At the r2SCAN level, a vanadium atom occupying a B lattice site in zinc-blende BN (total magnetic moment 1 μB for q = +1 and 2 μB for q = 0) shows a mass-weighted atomic displacement between the relaxed +1 and 0 charge states of 0.51 amu^½ Å and a ΔR_max between charge states +1 and 0 of 0.05 Å.
According to HISS, a Cr atom occupying a Hf lattice site (Cr_Hf) in ordered Hf0.5Zr0.5O2 [Pc, monoclinic] (total magnetic moment 3 μB for q = -1 and 4 μB for q = -2) has a mass-weighted atomic displacement between the relaxed -1 and -2 charge states of 2.56 amu^½ Å and a ΔR_max between charge states -1 and -2 of 0.30 Å.
According to HISS, Cr on La's site in hexagonal La2O3 [P-3m1] (net spin 0 μB at charge +3 and 1 μB at charge +2) has a mass-weighted atomic displacement between the relaxed +3 and +2 charge states of 3.13 amu^½ Å and a ΔR_max between charge states +3 and +2 of 0.24 Å.
At the HSE06 level, a Sr atom occupying a Hf lattice site (Sr_Hf) in ferroelectric orthorhombic HfO2 (total magnetic moment 1 μB for q = +1 and 0 μB for q = 0) (remark: the same atoms are lower as another defect) shows a mass-weighted atomic displacement between the relaxed +1 and 0 charge states of 3.24 amu^½ Å and a ΔR_max between charge states +1 and 0 of 0.26 Å.